Calculated properties

Within r2SCAN+D4, monoclinic (PCl3)(BrCl) in Cm is found to have a net spin moment of 0.00 μB/atom.